Computed values

* Al₄BaPbS₈ (space group #89): AM05 enthalpy of mixing ΔH_mix from the P4/nbm end members BaAl₂S₄ and PbAl₂S₄ 3.536 meV/atom